First-principles data

With GGA-PBEsol, we obtain for a (112̄0) slab of LuAuSi (P6̄m2, no. 187) (8.5-Å-thick slab) a theoretical bandgap of 0.0 eV. With HSE, we obtain for SrMg6AlIn (P4mm) a density of states within about 0.4 eV of the Fermi energy of 0.323 states/eV per atom and an enthalpy of mixing ΔH_mix from the P4/mmm end members SrMg₆Al₂ and SrMg₆In₂ of -0.448 meV atom⁻¹. Calculations on a neutral H interstitial in WMo2VSe8 (Pmm2) (24-atom cell, from the pure elements) with r²SCAN+rVV10 yield a formation energy E_f of -0.2 eV. With HSE, we obtain for Ga₂AlB₂P₅ (Cm, no. 8) a theoretical bandgap of 1.5 eV. Calculations on La₆AlSb₂ (P6̄2m, no. 189) with GGA-PBEsol (remark: without LO-TO splitting) yield a highest-frequency Γ mode without LO–TO splitting of 297 cm-1. With WC, we obtain for the (101) surface of Zr4NiAg (P4/mcc) (4.1 Å film) a density of states within about 0.2 eV of the Fermi energy of 1.390 states/eV per atom. Calculations on Zr₃C (R3̄m, no. 166) with DFT-LDA yield a density of states within about 0.2 eV of the Fermi energy of 1.107 states/eV per atom and a mean Fermi speed of 2.673 10⁵ m/s. With DFT-LDA, we obtain for the neutral V_Pd defect in Pd₂ZnIn (Fm3̄m, no. 225) (32-atom supercell, elemental reference states) (remark: doubtful: it includes the strain energy of another functional's geometry) a formation energy E_f of 1.2 eV. With r²SCAN, we obtain for the Ge_Sb defect (next to 2 Al, 1 Ga and 1 In) in InGaAlSb₃ (Pm, no. 6) (1 of 12 replaced) a cell length a of 7.611 Å, a unit-cell parameter b of 4.401 Å, a unit-cell edge length c of 10.91 Å, a doped-site bond distance d_avg, averaged over the 4 nearest neighbours of 2.529 Å and a change in average atomic volume of -2.087 %. Calculations on the neutral Oᵢ defect in YTiNO₂ (I2₁2₁2₁, no. 24) (40-atom supercell, elemental reference states) with SevenNet-l3i5+D3(BJ) (machine-learned potential) yield a formation energy E_f of 1.0 eV. With EAM (force field), we obtain for Co₄CuAg₅Al₄ (P1̄, no. 2) a bulk modulus B0 of 129 GPa. With r²SCAN, we obtain for the Ni_In defect (site 1 of 2) in bixbyite indium(III) oxide (Ia3̄, no. 206) (1 of 16 replaced) (remark: doubtful) a substitution energy of 3.3 eV. Calculations on CuAl₂AsSe₂ (I4̄m2, no. 119) with rev-vdW-DF2 yield a direction-averaged hole mass mh (harmonic mean) of 0.329 m0. With r²SCAN+rVV10, we obtain for the Cu_Ni defect (next to 5 Co, 4 Ni and 3 Pd) in Co₄Pd₃Ni₃ (Cm, no. 8) (1 of 9 replaced) a density of states within about 0.4 eV of the Fermi energy of 0.943 states/eV per atom, a spin polarisation near the Fermi level of -71.44 %, a net spin magnetic moment per cell of 32.29 μB and a maximum local spin moment of 2.114 μB. Calculations on Ga₂Al₃As₄Sb (Imm2, no. 44) with HSE yield a theoretical bandgap of 1.5 eV. With HSE, we obtain for a (010) slab of VWMo₂Si₈ (Cmm2, no. 35) (7.8-Å-thick slab) a density of states within about 0.2 eV of the Fermi energy of 0.350 states/eV per atom.